Relaxed structures from a DFT study of N on O's site near the interface of SiO2 on the polar faces of Al0.25Ga0.75N

They can include metastable forms and reference structures, such as a clean host or a free molecule. Learned potentials proposed many of the starting structures, and made any amorphous part.

A periodic cell (Al40Ga118H12N151O145Si66, charge +1), relaxed in HSE06:
532
Lattice="11.0371 11.4701 0 -11.9201 11.4701 0 0.8757 -0.6175 24.9292" pbc="T T T"
N -9.156 8.868 0.447
N -3.001 7.184 0.464
N -3.332 18.667 0.52
N 4.625 10.964 0.603
N -6.842 11.125 0.601
N -2.095 4.149 0.686
N 0.132 6.463 0.716
N 5.482 7.888 0.697
N -6.057 7.962 0.677
N -2.495 15.626 0.686
N 5.79 16.349 0.725
N 2.87 17.188 0.697
N -0.24 17.917 0.712
N 2.388 8.639 0.811
N -0.694 9.541 0.85
N 0.617 14.835 0.828
N -5.676 16.434 0.752
N -1.101 1.137 0.936
N 1.035 3.418 0.867
N 3.227 5.805 0.897
N -3.676 10.325 0.857
N 7.808 10.312 0.862
N 1.457 11.806 0.852
N -10.018 11.924 0.881
N -1.518 12.589 0.926
N 6.776 13.348 0.857
N -4.675 13.407 0.857
N 3.701 14.124 0.94
N -1.133 21.053 0.855
N -7.77 14.22 0.973
Ga -3.466 5.409 1.238
Ga -7.368 9.341 1.211
Ga -0.353 4.704 1.341
Ga -1.221 7.711 1.259
Ga -4.263 8.518 1.304
Ga 7.274 8.503 1.342
Al 1.086 9.996 1.305
Al -10.396 10.094 1.289
Ga 6.348 11.531 1.347
Ga 3.321 12.268 1.309
Ga -8.16 12.364 1.338
Ga -0.727 16.162 1.33
Ga -3.84 16.892 1.277
Ga 1.517 18.515 1.263
Ga -1.55 19.197 1.274
Ga 4.174 9.241 1.355
Al -1.963 10.843 1.441
Ga -5.101 11.577 1.359
Al 0.19 13.089 1.446
Ga -2.869 13.859 1.409
Ga 8.559 13.854 1.41
Ga 2.372 15.433 1.404
Al 4.588 17.652 1.353
Al 0.593 1.673 1.474
Ga 2.779 3.991 1.465
Al 5.009 6.193 1.46
Al 9.507 10.86 1.453
Ga 5.468 14.629 1.493
Ga -5.984 14.677 1.489
Ga 1.783 6.968 1.596
N -3.442 5.453 3.231
N -1.207 7.716 3.235
N -7.356 9.248 3.212
N -10.356 10 3.203
N 1.13 9.954 3.224
N -3.863 16.924 3.246
N 1.555 18.493 3.248
N -1.613 19.197 3.233
N 0.633 1.654 3.332
N -0.314 4.692 3.293
N 5.018 6.217 3.339
N -4.312 8.492 3.251
N 7.183 8.476 3.278
N 4.146 9.202 3.32
N -2.011 10.789 3.311
N 9.46 10.795 3.32
N 6.343 11.549 3.3
N -5.125 11.573 3.301
N -8.177 12.345 3.297
N 3.304 12.304 3.282
N 0.215 13.101 3.308
N -2.919 13.875 3.346
N 8.534 13.871 3.349
N 2.385 15.466 3.34
N -0.725 16.16 3.275
N 4.577 17.696 3.258
N 2.815 4.001 3.393
N -5.986 14.693 3.401
N 5.476 14.671 3.402
N 1.936 6.978 3.481
Ga -2.095 4.205 3.927
Ga -2.976 7.223 3.903
Al -6.048 7.996 3.856
Al 5.461 7.977 3.938
Al -9.075 8.77 3.88
Ga -0.682 9.494 3.881
Ga -3.802 10.278 3.914
Ga 7.677 10.277 3.93
Ga -6.887 11.033 3.919
Ga -9.955 11.813 3.886
Ga 1.528 11.783 3.883
Ga -1.569 12.589 3.927
Ga 9.89 12.598 3.938
Ga 3.69 14.117 3.937
Ga 0.612 14.899 3.935
Ga -2.497 15.678 3.926
Al 5.881 16.446 3.91
Al 2.838 17.22 3.896
Ga -0.245 17.949 3.879
Ga -3.372 18.694 3.914
Ga -1.112 20.982 3.877
Ga 1.03 3.443 3.968
Al 3.278 5.728 3.998
Ga 0.107 6.46 3.98
Al 2.401 8.755 3.968
Ga 4.596 11.019 3.953
Ga 6.772 13.338 3.968
Ga -4.687 13.354 3.969
Ga -7.775 14.138 3.961
Al -5.573 16.447 3.951
N -6.056 8.029 5.767
N 5.441 8.018 5.827
N -0.693 9.508 5.823
N -9.969 11.818 5.827
N 1.509 11.806 5.824
N -5.572 16.442 5.835
N 5.89 16.443 5.805
N 2.804 17.226 5.798
N -0.237 17.921 5.847
N 1.976 20.214 5.805
N -1.128 20.987 5.818
N 1 3.448 5.894
N -2.035 4.212 5.873
N 3.256 5.746 5.877
N 0.169 6.444 5.919
N -2.955 7.247 5.852
N 2.419 8.742 5.871
N -3.843 10.311 5.868
N 7.637 10.309 5.882
N -6.866 11.014 5.88
N 4.613 11.009 5.906
N -1.584 12.582 5.859
N 9.887 12.585 5.868
N -4.713 13.315 5.9
N 6.757 13.306 5.901
N -7.787 14.124 5.895
N 3.68 14.115 5.875
N 0.568 14.911 5.865
N -2.46 15.686 5.868
N -3.375 18.716 5.858
Al -7.324 9.258 6.444
Ga 2.351 15.43 6.447
Al 1.504 18.454 6.416
Ga 0.625 1.623 6.481
Ga 2.789 3.948 6.485
Al -0.3 4.684 6.487
Ga -3.398 5.463 6.519
Ga 5.036 6.24 6.543
Al 1.932 6.975 6.453
Ga -1.185 7.751 6.491
Ga -4.301 8.511 6.495
Ga 7.201 8.507 6.521
Al 4.164 9.255 6.481
Ga 1.061 10.037 6.479
Ga -2.036 10.783 6.451
Ga 9.446 10.783 6.455
Al -5.14 11.56 6.481
Al 6.338 11.558 6.496
Ga -8.207 12.314 6.482
Ga 3.266 12.312 6.486
Ga 0.19 13.093 6.472
Ga -2.92 13.868 6.456
Ga 8.544 13.866 6.46
Ga -6.005 14.657 6.503
Ga 5.461 14.658 6.482
Al -0.717 16.165 6.452
Ga -3.817 16.932 6.53
Ga 4.579 17.72 6.492
Ga -1.593 19.215 6.465
Ga 0.631 21.507 6.458
N 1.934 6.955 8.349
N -0.725 16.137 8.334
N 1.5 18.433 8.318
N 0.657 1.576 8.421
N 2.816 3.913 8.41
N -0.294 4.659 8.36
N -1.201 7.775 8.426
N -7.29 9.233 8.356
N 4.194 9.232 8.383
N -10.4 10.095 8.419
N 1.071 10.098 8.432
N -2.031 10.769 8.384
N 9.451 10.767 8.387
N -5.149 11.58 8.374
N 6.329 11.577 8.387
N -8.238 12.356 8.433
N 3.237 12.355 8.435
N 0.218 13.049 8.413
N -2.93 13.856 8.372
N 8.542 13.853 8.376
N 5.43 14.699 8.434
N 2.376 15.391 8.38
N -1.627 19.241 8.408
N -3.439 5.444 8.468
N -6.41 6.248 8.483
N 5.075 6.243 8.521
N -4.339 8.484 8.457
N 7.152 8.481 8.475
N -6.044 14.699 8.451
N -3.871 16.913 8.476
Ga 0.117 6.46 8.948
Ga 2.39 8.762 8.913
Al -7.793 14.144 8.948
Al 3.681 14.148 8.933
Ga -0.309 17.931 8.938
Ga 1.952 20.231 8.909
Ga -2.063 4.162 9.026
Ga 3.287 5.68 9.043
Ga -3.811 10.283 8.999
Ga 7.672 10.284 9.007
Ga -6.907 11.041 9.018
Ga 4.569 11.044 9.031
Al -9.955 11.84 9.047
Ga -1.6 12.572 8.972
Ga 9.875 12.572 8.976
Ga -4.699 13.378 9.02
Ga 6.772 13.382 9.021
Ga 0.601 14.86 9.036
Ga -2.49 15.634 9.021
Ga 2.844 17.155 9.022
Ga 1.037 3.386 9.053
Ga -2.965 7.24 9.11
Al -6.049 8.008 9.144
Ga -0.696 9.541 9.09
Al 1.521 11.841 9.055
Al 5.882 16.423 9.13
Ga -3.388 18.708 9.111
Ga -1.13 21.008 9.078
Al 5.437 8.008 9.164
Al -5.586 16.421 9.152
N 2.365 8.685 10.835
N -7.827 14.195 10.781
N 3.647 14.199 10.766
N 1.926 20.158 10.844
N -2.045 4.104 10.932
N 0.157 6.486 10.868
N -3.777 10.29 10.914
N 7.704 10.293 10.919
N -1.615 12.586 10.872
N 9.863 12.587 10.876
N -2.48 15.575 10.93
N -0.276 17.955 10.861
N 0.994 3.309 10.994
N 3.21 5.723 11.021
N -2.942 7.241 11.045
N -6.941 11.021 11.001
N 4.533 11.024 11.015
N -9.922 11.858 10.996
N 1.555 11.857 11.003
N -4.657 13.383 10.965
N 6.815 13.386 10.968
N 0.554 14.778 10.98
N 2.768 17.193 11.001
N -3.373 18.709 11.047
N -6.131 8.077 11.133
N 5.353 8.079 11.145
N -0.645 9.581 11.082
N -5.601 16.403 11.111
N 5.872 16.403 11.09
N -1.083 21.049 11.075
Al 1.88 6.954 11.158
Al 1.444 18.424 11.166
Ga -0.281 4.674 11.53
Ga -2.041 10.832 11.544
Ga 9.443 10.832 11.54
Ga -5.121 11.582 11.507
Ga 6.357 11.582 11.509
Ga -8.111 12.466 11.487
Ga 3.363 12.475 11.494
Al -2.892 13.838 11.546
Al 8.583 13.838 11.55
Ga -0.716 16.142 11.526
Al 0.553 1.538 11.558
Al -7.528 9.334 11.645
Al 3.944 9.329 11.639
Ga -10.293 10.05 11.561
Ga 1.185 10.043 11.576
Al 0.11 13.007 11.557
Ga -6.09 14.549 11.574
Ga 5.379 14.554 11.565
Ga 2.312 15.364 11.64
Ga 2.754 3.893 11.65
Ga -3.32 5.406 11.659
Ga -1.144 7.738 11.74
Ga -4.258 8.54 11.676
Ga 7.229 8.539 11.676
Ga -3.753 16.876 11.667
Ga -1.577 19.206 11.741
Ga 4.974 6.222 11.81
Ga 4.531 17.687 11.795
O -6.824 13.457 13.022
O 4.616 13.465 13.016
O -8.775 9.732 13.098
O 2.642 9.693 13.078
O 0.236 0.943 13.17
H 2.809 3.794 13.172
O -0.218 12.411 13.169
O -2.612 13.601 13.237
O 8.875 13.603 13.238
H 2.368 15.264 13.164
O -0.115 5.161 13.262
H -0.944 7.856 13.259
O -5.008 11.385 13.275
O 6.501 11.397 13.275
O -0.556 16.619 13.262
H -1.367 19.319 13.26
O -2.803 5.248 13.376
O -3.961 8.913 13.444
O 7.547 8.914 13.437
O -3.243 16.721 13.386
O 4.956 6.112 13.641
O 4.509 17.52 13.622
O -2.415 11.041 13.713
O 9.087 11.042 13.721
Si -1.634 12.547 13.946
Si 9.858 12.554 13.946
Si -3.998 10.405 14.023
Si 7.507 10.405 14.016
Si -1.418 5.25 14.188
Si -1.855 16.701 14.196
Si -6.728 13.735 14.633
Si 4.749 13.761 14.623
O 2.795 19.151 14.638
O 3.255 7.726 14.744
Si -8.494 9.263 14.678
Si 2.952 9.297 14.669
O 5.915 14.908 14.749
O 4.323 10.111 14.848
O -5.568 14.879 14.812
Si 4.126 6.375 14.995
O -7.116 10.019 14.972
Si 3.667 17.816 14.962
O -8.219 14.165 15.087
O 3.278 14.176 15.15
O -1.327 4.018 15.223
O 2.994 5.226 15.231
O -1.432 6.569 15.165
O -1.772 15.459 15.221
O 2.536 16.679 15.244
O -1.856 18.003 15.194
O -0.851 1.467 15.478
O -4.578 10.472 15.542
O 6.897 10.454 15.523
O -6.338 12.475 15.549
O 5.197 12.511 15.522
O -1.307 12.918 15.482
O 1.144 3.246 15.68
O 1.765 9.608 15.725
O 0.701 14.684 15.679
Si 2.684 3.735 15.782
O -9.653 9.536 15.773
Si 5.359 10.934 15.774
Si 2.23 15.201 15.827
O -3.768 5.592 15.88
Si -6.116 10.914 15.864
O -4.194 17.027 15.923
Si -0.421 2.961 16.001
Si -0.863 14.408 16.004
Si -4.82 15.517 16.109
Si 6.655 15.546 16.051
O -6.475 6.564 16.337
Si -2.582 6.674 16.275
Si -3.01 18.114 16.3
O 5.037 6.542 16.368
O 8.574 8.236 16.515
O -2.927 8.26 16.518
O -0.718 9.752 16.55
O -1.056 21.071 16.632
O 7.679 14.488 16.717
O -3.794 14.454 16.765
Si 0.803 9.42 17.033
O 5.46 15.723 17.134
Si 0.478 20.827 17.118
O -5.996 15.71 17.208
O 3.029 3.734 17.34
Si -2.122 9.425 17.318
Si 9.414 9.361 17.334
O 4.865 10.582 17.258
O -6.562 10.609 17.381
O 2.495 15.239 17.401
O -0.873 3.056 17.565
O -3.02 10.738 17.649
O 8.577 10.728 17.605
O -1.299 14.519 17.572
Si 5.561 5.733 17.708
O -2.056 6.177 17.724
O 0.819 7.907 17.672
Si 5.113 17.212 17.657
O -2.494 17.652 17.767
O 0.624 19.373 17.866
Si -2.43 2.965 18.053
Si -2.846 14.421 18.089
O -10.106 10.5 18.193
O 1.292 10.504 18.159
O -4.599 6.264 18.48
O 6.884 6.242 18.562
Si 3.042 4.614 18.669
O 1.706 5.529 18.726
O 4.326 5.607 18.741
O 3.928 17.066 18.735
O -1.643 8.952 18.797
Si 4.897 11.044 18.792
O 8.418 13.051 18.843
Si 2.667 16.049 18.764
O -2.127 20.348 18.837
Si -3.089 5.769 18.902
Si -6.593 11.119 18.91
Si 7.988 11.509 18.919
O -3.004 13.049 18.903
O -2.921 4.159 19.049
Si 1.219 7.046 19.008
Si -3.516 11.533 18.991
O 4.005 12.381 19.005
O 1.38 17.004 19.002
Si -3.507 17.227 18.954
O 6.411 11.429 19.109
O -7.526 12.445 19.056
O -3.338 15.617 19.081
O -5.091 11.555 19.235
Si 0.956 18.544 19.242
O 2.514 7.84 19.545
O 4.398 9.746 19.638
Si -10.328 11.073 19.701
Si 1.154 11.074 19.684
O 3.186 3.466 19.788
O 2.918 14.865 19.828
O 1.972 1.161 19.864
O -7.063 9.871 19.855
O 1.641 12.594 19.923
O 2.193 19.317 19.943
Si 3.121 13.278 20.039
Si -8.499 13.355 19.997
O 0.035 6.883 20.129
O 11.101 10.853 20.124
Si -1.582 9.847 20.151
Si 9.868 9.827 20.154
O 8.575 10.769 20.239
O -0.371 10.909 20.154
O -2.618 6.5 20.256
O -2.904 10.75 20.274
O -2.985 17.91 20.328
O -0.321 18.424 20.253
Si 3.169 9.032 20.386
Si -8.257 9.152 20.688
O 2.05 10.161 20.674
O -9.434 10.257 20.771
Si -1.316 7.121 20.994
Si -1.709 18.612 21.039
O -1.444 8.711 21.272
O -1.943 20.191 21.309
O 3.908 13.22 21.447
O -7.82 13.357 21.454
O 3.501 8.363 21.825
O 5.319 11.075 22.125
O -7.861 8.713 22.206
O -5.883 11.695 22.265
O -1.428 6.456 22.51
Si 4.825 12.531 22.568
Si -6.81 12.941 22.604
O -1.682 17.995 22.582
O 1.2 7.358 22.938
Si 2.546 8.218 23.11
O 5.987 8.382 23.111
O -5.403 8.756 23.214
O 4.923 15.684 23.202
O -0.003 4.267 23.308
O 5.999 13.379 23.297
O -6.019 14.225 23.251
O -3.089 15.458 23.338
O -0.407 15.767 23.311
O 2.339 16.215 23.315
O 1.134 18.828 23.272
O -1.294 1.913 23.39
O -2.713 4.105 23.381
O 2.781 4.959 23.36
O -4.11 6.317 23.366
O 1.166 12.166 23.443
O -1.599 13.364 23.385
O -4.285 17.628 23.428
O 1.538 0.903 23.525
O 5.355 5.732 23.511
Ga 5.962 10.155 23.523
Ga -5.435 10.518 23.548
O 4.243 18.125 23.527
Ga 1.083 5.657 23.64
Si -2.546 6.766 23.642
O 8.685 8.316 23.59
O -2.777 8.354 23.552
O -1.104 10.299 23.649
O 10.304 10.361 23.621
O 7.671 10.787 23.585
O -3.66 10.952 23.614
Si 2.285 19.891 23.552
O 2.254 9.713 23.68
O -9.418 9.918 23.687
O -7.808 12.244 23.747
Ga 6.564 15.15 23.692
Ga -4.845 15.562 23.746
Ga 0.783 17.074 23.679
Si -2.784 18.258 23.721
Si -1.289 3.458 23.8
Si -5.337 7.315 23.827
O 3.728 12.081 23.75
Si -1.652 14.902 23.798
Si 3.788 16.579 23.822
Ga -0.202 0.597 23.889
Si 6.303 7.057 23.865
Ga -0.574 12.006 23.877
Si 8.855 9.847 24.026
Si -2.591 9.86 24.022
Si 2.353 11.298 24.024
Si -9.19 11.471 24.058
Si 3.867 5.74 24.192
N 3.458 7.451 24.385
H 1.523 14.213 24.734
H 1.937 2.773 24.773
H 0.112 9.012 24.76
H -3.769 12.745 24.765
H 7.608 12.705 24.763
H -0.309 20.516 24.764
H 4.661 13.534 24.855
H -6.834 13.702 24.891
